Computed values

## an As vacancy near the interface of pseudomorphic In0.5Al0.5As on In0.5Ga0.5As(001), 2.2 Å into the In0.5Al0.5As from interface 1, at a site bonded to 2 Al + 2 In
r²SCAN results
remark: one site in one model; one charge is only metastable; the defect moves or rebonds away from this site; not converged with the cell's size; the same calculation in HSE06 missed its lab check
thermodynamic charge transition level ε(-1/-3) referenced to the In0.5Ga0.5As valence band maximum: 0.94 eV

## reaction N2H4* → 2 NH2* on Ru(10-15) precovered with 1.8 PhEt per nm², 1.69 nm² cell, PhEt: ethylbenzene
harmonic transition-state theory on optB88-vdW//rev-vdW-DF2 results
remark: the same calculation in rev-vdW-DF2 missed its lab check on clean surfaces' barriers; any barrier to entering the layer is left out
log10(reaction probability per collision from the gas) at 300 °C, site blocking by the layer ignored: 0.0

## bare RuAl(110), Cl atom (in Cl3Nb; bonded to Nb, and to Ru of the surface) of reacted NbCl5 (split into Cl3Nb (on Al and Ru) and 2 × Cl (on Al and Ru)), coverage 1.00 per nm²
RPBE ΔSCF on r2SCAN+rVV10 geometries results
remark: not checked against measurements; other products may be lower
ΔEB(Cl 2p3/2) + Φ(adsorbate-free surface), relative to the average over 5 Cl bonded to Nb in gaseous NbCl5: -2.35 eV

## reaction Al(CH3CH(CH2)CH3)(Me-amd)* → Al(Me-amd)* + CH3CH(CH2)CH3* on Al/Cu-terminated θ-CuAl2(101), Me-amd: N,N'-dimethylacetamidinate
rev-vdW-DF2 results
remark: this method puts whole depositions too far uphill
reaction energy with each species adsorbed separately: 0.17 eV